Simulation summary

At the r²SCAN+rVV10 level, LaRhPdIn<sub>2</sub> (100) in P4/nmm (9.1 Å thick film) shows a γ<sub>surf</sub> of 1.10 J/m^2.
At the MEAM (force field) level, the (110) surface of FeCo5 in P4/mmm (5.2 Å film) (remark: doubtful: the cell isn't fully relaxed) shows a γ<sub>surf</sub> of 2.24 J/m^2.
According to HSE, the (110) surface of Au4Al in I4/m (10.2 Å film) (remark: doubtful: it includes the strain energy of another functional's geometry) has a γ<sub>surf</sub> of 0.82 J/m^2.
At the HSE level, CaYPt<sub>2</sub> (110) in Fm-3m (12.1 Å thick film) (remark: doubtful: it includes the strain energy of another functional's geometry) shows a γ<sub>surf</sub> of 0.94 J/m^2.
At the mBEEF level, MgHf<sub>2</sub>S<sub>4</sub> (001) in C2/m (11.0 Å thick film) (remark: doubtful: it includes the strain energy of another functional's geometry) shows a γ<sub>surf</sub> of 1.57 J/m^2.
At the rev-vdW-DF2 level, the (010) surface of Cd2HgS2Se in Imm2 (4.2 Å film) (remark: doubtful: it includes the strain energy of another functional's geometry) shows a γ<sub>surf</sub> of 0.35 J/m^2.
According to GGA-PBEsol, Mg<sub>4</sub>ZnGa (110) in P4/mmm (4.6 Å thick film) has a γ<sub>surf</sub> of 0.78 J/m^2.
According to PET-OMat-S (machine-learned potential), Cu<sub>6</sub>Zn<sub>5</sub>Ge (001) in P2/m (12.7 Å thick film) has a γ<sub>surf</sub> of 0.98 J/m^2.
According to HISS, the (001) surface of Mg2SiO4 in Fddd (10.8 Å film) (remark: doubtful: it includes the strain energy of another functional's geometry) has a γ<sub>surf</sub> of 1.25 J/m^2.
At the optB86b-vdW level, the (11-20) surface of Sr2CdO3 in P-3m1 (10.6 Å film) (remark: doubtful: it includes the strain energy of another functional's geometry) shows a γ<sub>surf</sub> of 1.28 J/m^2.
According to GGA-PBEsol, Sc<sub>2</sub>NiAl (110) in P4/mmm (4.5 Å thick film) has a γ<sub>surf</sub> of 1.48 J/m^2.
According to r²SCAN, ordered Ba<sub>2.5</sub>Ca<sub>0.5</sub>Mg<sub>2</sub> (101) in P4/mmm (12.6 Å thick film) has a γ<sub>surf</sub> of 0.50 J/m^2.
At the GGA-PBEsol level, the (001) surface of Y4PdNi in C2/c (10.2 Å film) shows a γ<sub>surf</sub> of 1.09 J/m^2.
At the MACE-MPA-0 (machine-learned potential) level, La<sub>2</sub>SbTe<sub>3</sub> (100) in P4/nmm (8.8 Å thick film) shows a γ<sub>surf</sub> of 0.56 J/m^2.
At the PET-OMat-S (machine-learned potential) level, RuPt<sub>4</sub>Pd (110) in P4/mmm (7.7 Å thick film) shows a γ<sub>surf</sub> of 2.04 J/m^2.
At the r²SCAN+D3(BJ)-ATM level, pyrite-type magnesium peroxide (110) (5.1 Å thick film) shows a γ<sub>surf</sub> of 2.19 J/m^2.
According to PET-MAD-S 1.6 (machine-learned potential), Ti<sub>3</sub>Nb<sub>2</sub> (001) in I4/mmm (7.3 Å thick film) has a γ<sub>surf</sub> of 1.79 J/m^2.
At the r²SCAN level, La<sub>6</sub>Te<sub>3</sub>SeS<sub>2</sub> (010) in C2/m (19.3 Å thick film) shows a γ<sub>surf</sub> of 0.96 J/m^2.
According to HSE12, HfZrAg (100) in P4/nmm (7.7 Å thick film) (remark: doubtful: it includes the strain energy of another functional's geometry) has a γ<sub>surf</sub> of 1.71 J/m^2.
According to GAM, TiIrAu (100) in C2/m (4.4 Å thick film) (remark: doubtful: it includes the strain energy of another functional's geometry) has a γ<sub>surf</sub> of 1.58 J/m^2.
At the MACE-MPA-0 (machine-learned potential) level, ordered In<sub>0.8</sub>Ga<sub>0.2</sub>Te (100) in Immm (8.6 Å thick film) (remark: doubtful: this method may have relaxed the cell to another structure than the given one) shows a γ<sub>surf</sub> of 0.19 J/m^2.
At the MACE-MPA-0 (machine-learned potential) level, the (100) surface of GdRuSi in P4/nmm (8.3 Å film) shows a γ<sub>surf</sub> of 1.60 J/m^2.
At the PET-OMat-S (machine-learned potential) level, CsTlZn<sub>2</sub>Sb<sub>2</sub> (11-20) in P-3m1 (4.5 Å thick film) shows a γ<sub>surf</sub> of 0.23 J/m^2.
At the DFT-LDA level, Ta<sub>4</sub>NbC<sub>4</sub> (001) in I4/m (8.9 Å thick film) (remark: doubtful: it includes the strain energy of another functional's geometry) shows a γ<sub>surf</sub> of 2.41 J/m^2.
At the SG4 level, the (001) surface of MgIrO4 in P21/c (7.5 Å film) (remark: doubtful: it includes the strain energy of another functional's geometry) shows a γ<sub>surf</sub> of 1.33 J/m^2.
According to HSE, YSc<sub>4</sub> (110) in I4/m (5.2 Å thick film) (remark: doubtful: it includes the strain energy of another functional's geometry) has a γ<sub>surf</sub> of 1.26 J/m^2.
According to PET-OMat-S (machine-learned potential), BaTlSb (10-10) in P6<sub>3</sub>mc (4.2 Å thick film) has a γ<sub>surf</sub> of 0.52 J/m^2.
According to r²SCAN, Sc<sub>4</sub>GeS<sub>3</sub> (100) in I4/mmm (5.2 Å thick film) has a γ<sub>surf</sub> of 0.70 J/m^2.
According to MACE-MPA-0 (machine-learned potential), Ag<sub>5</sub>Cu<sub>4</sub> (101) in I4/mmm (11.3 Å thick film) has a γ<sub>surf</sub> of 1.00 J/m^2.
According to PET-MAD-S 1.6 (machine-learned potential), IrAu<sub>8</sub> (110) in I4/mmm (12.2 Å thick film) has a γ<sub>surf</sub> of 1.14 J/m^2.
According to LDA+U, Zr<sub>2</sub>TiGeO<sub>8</sub> (010) in Imm2 (9.9 Å thick film) (remark: doubtful: it includes the strain energy of another functional's geometry) has a γ<sub>surf</sub> of 1.15 J/m^2.
At the vdW-DF level, 9R lithium (0001) in R-3m (22.3 Å thick film) shows a γ<sub>surf</sub> of 0.58 J/m^2.